Computed values

According to r2SCAN, Rb2SeCl6 (Fm-3m) has a total magnetic moment per atom of 0.00 μB/atom.